Simulation summary

We ran PBEsol on HSE06 geometries on Ge-site Co in rutile germanium oxide (charge -2, spin 3/2, about D2h symmetry, nucleus: O with 3 Ge at 1.87 to 1.90 Å, 4.46 Å from the atom with the most spin, mean of 8 alike) and found that its a_iso(¹⁷O) is -0.87 MHz, its A_dip(¹⁷O) (A∥ = A_iso + 2A_dip) is -0.27 MHz, its ¹⁷O quadrupolar coupling constant C_Q is 7.84 MHz and its spin-up minus spin-down electron count in the atom's Voronoi cell is 0.003 electrons.
We ran RPBE//rev-vdW-DF2 on SiHF* dissociation to SiF* + H* on the CoSi2(110) surface exposing both Co and Si (remark: not checked against measurements) and found that its reaction energy with each species adsorbed separately is -0.50 eV.
We ran HSE06 ΔSCF on HSE06+D3(BJ) geometries on an S atom (bonded to 3 Mo at 2.35 to 2.36 Å; 1.0 Å from the defect's centre; 1.8 Å into the monolayer MoS2 from the interface) at an S vacancy (charge +1; spin moment 1 μB; 1.5 Å into the monolayer MoS2 from the interface) in a stack of amorphous SiO2 on single-layer MoS2 (remark: atoms' shifts narrowly missed their lab check; one small model of the interface; the mean of any spin-split line; includes a wider rearrangement of the stack; atoms move off their sites) and found that its S 2p core-level binding-energy shift relative to the mean line inside the defect-free monolayer MoS2 is 0.27 eV.
We ran PBE0-D3(BJ)/SMD//B3LYP-D4 on aqueous H2O2 oxidation, with HCl participating, of the Si–Ge bond in a cluster mimicking SiGe (SiH(GeH3)2-GeH3) (3 further explicit waters, etchant at 1 mol/L, its parts already together, one-step oxidation) (remark: this method missed its lab check; the change with temperature is unreliable; another saddle is lower in this method; ωB97M-V's barriers for Ge and SiGe are far above those from measured etch rates) and found that its log₁₀(k_TST/s⁻¹) per bond (80 °C, [preassociated etchant] = 1 M) is -8.4.
We ran harmonic transition-state theory on optB88-vdW//rev-vdW-DF2 on the elementary step MoO2Br2* → MoOBr2* + O* on Si-covered Mo(321) with 5.4 preadsorbed Si atoms per nm² (1.11 nm² cell) (remark: the same calculation in rev-vdW-DF2 missed its lab check on clean surfaces' barriers; may be too fast, as any rise to the separated fragments isn't counted) and found that its log10 of the reactive sticking probability at 300 °C is 0.0.
We ran r2SCAN + T-matrix on La on Al's site in AlSb in F-43m (neutral, La relaxed off the site, like an interstitial beside a vacancy) (remark: not checked against measurements; rough, as an atom is too loosely held to be harmonic) and found that its f_res,min from the phonon scattering phase shifts, sharp or broad resonance is 0.87 THz.
We ran r2SCAN on HSE06 geometries on a pair made of O-site N and La-site Sr in A-lanthanum(III) oxide (charge +3, spin 1/2, on the O site with 4 La at a mean 2.39 Å, about C1 symmetry, nucleus: O with 3 La at 2.36 to 2.40 Å and 1 Sr at 2.42 Å, 3.18 Å from the atom with the most spin) (remark: in a test radical the isotropic part was over 25% off the all-electron value) and found that its a_iso(¹⁷O) is -1.58 MHz and its A_dip(¹⁷O) (A∥ = A_iso + 2A_dip) is -1.18 MHz.
When the surface step Ti(N(CH3)2)2(NH3)Cl2* → Ti(N(CH3)2)2(NH3)Cl* + Cl* on the mixed N/Ti-terminated TiN(100) surface is calculated with RPBE//rev-vdW-DF2, the activation barrier relative to the adsorbed reactant is 0.87 eV.
We ran HSE on a pair made of Zr-site Al and Zr-site La in hafnium zirconate in Pc, monoclinic (polar orthorhombic phase, Hf and Zr in alternate (001) planes, charge -1, spin 1/2, about C1 symmetry, nucleus: O with 1 O at 2.09 Å, 2 Hf at 2.14 to 2.21 Å and 1 Zr at 2.15 Å, with the most spin) (remark: this charge is never the stable one) and found that its spin-up minus spin-down p occupation in the atom's PAW sphere is 0.433 electrons.
We ran RPBE//rev-vdW-DF2 on HCHO adsorbate on Ru(0001) predosed with 1.3 dmpd per square nanometre (1.59 nm² cell, dmpd: 2,4-dimethylpentadienyl) (remark: the same calculation in rev-vdW-DF2 missed its lab check on clean surfaces) and found that its adsorption energy E_ads (negative = bound) is -0.61 eV.
When thermal ALD of CuAl2 on Al/Cu-terminated θ-CuAl2(101) from Cu(hfac)2, then Al(CH3)2Cl, then H2 (doses: 10 Pa for 2 s then 100 Pa for 10 s then 100 Pa for 10 s, with 5 s purges, hfac: hexafluoroacetylacetonate) is calculated with a mean-field microkinetic model on optB88-vdW//rev-vdW-DF2 (worse than guessing on published processes) (remark: this model missed its lab check; the precursor already loosens a ligand as it lands; the model has no sink for the precursor's carbon, so any that stays limits growth; some by-products' volatility is assumed; saturation is unsure, as dense layers rebuild the surface; no growth of CuAl2, with solid AlF3 favoured; that may be false, as this functional puts deposition too far uphill), the net Al growth per cycle at 100 °C is 0.00 atoms/nm² and the net Cu growth per cycle at 100 °C is 0.00 atoms/nm².
When the recoil ejection of SiH2 from the surface of modified H:Si(110), 1 ML H on top Si sites plus 1.6 H per nm² (kick along the outward normal to the group SiH2 as a whole, which has 2 Si-Si bonds to the surface and whose Si lies 1.30 Å below the highest atom, 1.25 nm² cell at 0 K, one trajectory after a recoil of 6.839 eV) is calculated with r2SCAN molecular dynamics, the potential energy change ΔV at 8.22 fs along the trajectory is 0.80 eV, the potential energy change ΔV at 17.37 fs along the trajectory is 2.35 eV, the potential energy change ΔV at 28.11 fs along the trajectory is 3.90 eV, the potential energy change ΔV at 42.12 fs along the trajectory is 5.03 eV and the potential energy change ΔV at 65.56 fs along the trajectory is 5.80 eV.
We ran ωB97M-V/SMD//B3LYP-D4 on the aqueous oxidation of the Si-Si bond of SiH3-SiH3 (a cluster model of silicon) by H2O2 with HCl (3 further explicit waters, etchant at 1 mol/L, its parts already together, an alternative to the lowest path found, one-step oxidation) (remark: this method missed its lab check) and found that its Gibbs free energy of activation ΔG‡ at 25 °C for the greatest climb from the reactants or any previously reached minimum is 141.4 kJ mol⁻¹.
We ran HSE on a pair made of Si-site Be and Si-site vanadium in 4H-carborundum (4H polytype, charge 0, spin 1/2, on the hexagonal site of Si and the quasi-cubic site of Si, about C1 symmetry, nucleus: Be with 3 C at 1.81 to 1.89 Å, part of the defect, 2.26 Å from the atom with the most spin) and found that its smallest in absolute value of the three ⁹Be principal hyperfine couplings is 0.94 MHz, its middle in absolute value of the three ⁹Be principal hyperfine couplings is 5.53 MHz and its principal ⁹Be hyperfine coupling largest in magnitude is 5.90 MHz.
When C-site Pd in silicon carbodiimide nitride in Aea2, orthorhombic is calculated with DD-RSH-CAM (remark: this charge state isn't settled), the r_min(Pd–N), charge state q = -4 is 2.05 Å and the magnitude of the Pd displacement from its lattice site for defect charge -4 is 0.76 Å.
When the band of the symmetric C-H stretch of CH3 bonded to O (3 modes per cell) at the reacting site before the step O-H* + O-Hf(OMe)3* → (O)2Hf(OMe)2* + MeOH (earlier: Hf(OMe)4 monomer binds at O-H and loses OMe as MeOH) on OH-terminated amorphous SiO2 (4.1 OH nm⁻²) (1.5 nm² cell) is calculated with GGA-PBEsol (remark: not checked against measurements; one small patch, and a learned potential made the glass; rough, from few k-points), the IR band intensity per simulation cell (sum over both field directions parallel to the surface) is 150 km/mol.
We ran HSE06 on r2SCAN geometries on an O atom (bonded to 4 In at 2.16 to 2.36 Å) in In2O3 in the amorphous phase (defect-free, quenched sample 6) (remark: such values missed their lab check; a learned potential made the glass) and found that its C_Q (e²qQ/h) of ¹⁷O is -2.90 MHz.
We ran ωB97X-D3(BJ) on the gas-phase protolysis Ir(EtCp)(CO)2 + HCl → IrCl(CO)2 + EtCpH (EtCpH: 1-ethylcyclopentadiene) and found that its r(Ir–C) of the reacting bond in the first reactant is 2.23 Å, its Mayer bond order of the reacting Ir-C bond in the first reactant is 1.79, its Ir partial charge in the first reactant (Hirshfeld scheme) is 0.04 e, its H–Cl bond length (reacting bond, second reactant) is 1.28 Å and its H-Cl Mayer BO (reacting bond, reactant 2) is 0.99.
We ran rev-vdW-DF2 with HSE06 band edges on interstitial Ag in Al8SbAs7 in F-43m (an ordered alloy, with the pure elements as reservoirs) (remark: a lower state may be missing; not checked against measurements) and found that its E_form (E_F at midgap) is 1.64 eV and its lowest-formation-energy charge state at midgap is 1 e.
When a Zn atom (bonded to 4 O; 2.87 Å from the defect) at interstitial H (charge +1; as a hydroxyl; nearest metals Ga at 2.4 Å, Ga at 2.4 Å, Ga at 2.8 Å, Zn at 2.9 Å and Ga at 3.0 Å) in amorphous In-Ga-Zn oxide (In:Ga:Zn = 1:4:1) is calculated with LAK on r2SCAN geometries (remark: such values missed their lab check; a learned potential made the glass), the zinc-67 quadrupolar coupling C_Q is 25.6 MHz.
We ran B3LYP-D4/C-PCM on aqueous scission of the Si-Si bond in Si(OH)F-Si by HF2⁻ together with NH4⁺ on the edge of a 10-atom silicon cage terminated with H, a cluster model of Si (100) (3 further explicit waters, etchant at 1 mol/L, its parts already together, associative path) (remark: this method missed its lab check) and found that its Gibbs free energy increase at 25 °C between the two points that define the ωB97M-V barrier is 66.0 kJ mol⁻¹.
We ran PW6B95-D3(BJ)//ωB97X-D3(BJ) on the gas-phase ligand exchange PtH(CH3)(cod) + BH3 → PtH2(cod) + BH2CH3 (cod: 1,5-cyclooctadiene) (remark: not checked against measurements) and found that its ΔH‡(298 K) relative to separated reactants on the singlet surface is -24.1 kJ mol⁻¹.
When the oxidative addition Ru(C6H6)(g) + SiHCl3(g) → RuH(SiCl3)(C6H6)(g) is calculated with ωB97X-D3(BJ) (ωB97X-V for some structures) (remark: an atom bridges the metal and another atom in the product), the ΔS_r(T = 298 K, P = 1 bar) is -169.5 J/(mol K) and the ΔZPE_rxn is 6.9 kJ mol⁻¹.
We ran HSE06 on r2SCAN geometries on an In atom (bonded to 6 O at 2.11 to 2.43 Å) in amorphous In-Ga-O with In:Ga = 1:5 (defect-free, quenched sample 6) (remark: such values missed their lab check, which had only other elements; a learned potential made the glass) and found that its QCC C_Q for In-115 is -163 MHz.